Calculated properties

According to rev-vdW-DF2//r2SCAN+rVV10, TiCl₄ adsorbed on single-layer MoS₂ without a substrate (coverage 0.72 per nm², intact) (remark: not checked against measurements) has an adsorbate binding energy Eb (more negative = stronger binding) of -0.40 eV.

At the LAK on r2SCAN geometries level, an O atom (bonded to 4 In; 3.55 Å from the defect) at an O vacancy holding one H (charge -1; as H on metal; the missing O was bonded to 3 In; nearest metals Ga at 1.6 Å, In at 2.1 Å, In at 2.1 Å, In at 2.2 Å and In at 3.9 Å) in amorphous In-Ga-Zn oxide (In:Ga:Zn = 10:1:1) (remark: such values missed their lab check; a learned potential made the glass; it may ionize in a larger cell; metals trap two of the electrons, and in HSE06 such forms are almost never as stable as charge +1) shows an oxygen-17 quadrupolar coupling C_Q of 2.26 MHz.